r2SCAN run on Ba2YVO6 [#225] finished: highest phonon frequency = 775 cm-1, mean phonon frequency = 285 cm-1, Debye temperature of the mean phonon frequency = 548 K, widest phonon gap = 154 cm-1, zero point energy = 53.1 meV/atom, isochoric specific heat at 298 K = 0.406 J/(g K)
r2SCAN run on ordered inverse spinel magnesium orthostannate [#91] finished: highest phonon frequency = 718 cm-1, highest longitudinal phonon frequency at gamma = 718 cm-1, mean phonon frequency = 390 cm-1, Debye temperature of the mean phonon frequency = 748 K, widest phonon gap = 0 cm-1, zero point energy = 72.5 meV/atom
r2SCAN run on CaIrBO5 [#2] (remark: has imaginary modes; may be too low, without LO-TO splitting) finished: highest phonon frequency = 942 cm-1
r²SCAN+rVV10 run on As2Te2Se [#166] finished: highest phonon frequency = 224 cm-1, mean phonon frequency = 106 cm-1, Debye temperature of the mean phonon frequency = 204 K, widest phonon gap = 0 cm-1, zero point energy = 19.8 meV/atom, isochoric specific heat at 298 K = 0.251 J/(g K)
r²SCAN+U run on NiIrF6 [R-3] finished: highest phonon frequency = 648 cm-1, highest longitudinal phonon frequency at gamma = 646 cm-1, mean phonon frequency = 301 cm-1, Debye temperature of the mean phonon frequency = 578 K, widest phonon gap = 55 cm-1, zero point energy = 56.0 meV/atom
r2SCAN run on Sr2CaF7 [#12] (remark: has imaginary modes; may be too low, without LO-TO splitting) finished: highest phonon frequency = 367 cm-1
r2SCAN run on Ti11Se4 [#12] finished: highest phonon frequency = 327 cm-1, mean phonon frequency = 204 cm-1, Debye temperature of the mean phonon frequency = 392 K, widest phonon gap = 8 cm-1, zero point energy = 38.0 meV/atom, isochoric specific heat at 298 K = 0.407 J/(g K)
r2SCAN run on perovskite HoGaO3 finished: highest phonon frequency = 680 cm-1, mean phonon frequency = 341 cm-1, Debye temperature of the mean phonon frequency = 655 K, widest phonon gap = 30 cm-1, zero point energy = 63.5 meV/atom, isochoric specific heat at 298 K = 0.345 J/(g K)